First-principles data

| Compound | Case | Method | Remark | Specific surface energy (mean of both faces, relative to the crystal and free H2O at 0 K) [J m-2] | Energy relative to bulk wurtzite (P63mc) and isolated H₂O at 0 K [meV per cation] |
|---|---|---|---|---|---|
| a free-standing (0001) film of 4 cation layers cut from wurtzite (P63mc) GaN | 2×2 cell, with 3 × (OH⁻ added on the positive face and H⁺ added on the negative face) per 35 Å² cell | one-shot HSE06 on r2SCAN+rVV10 orbitals and geometries | not checked against measurements | 0.29 | 79.2 |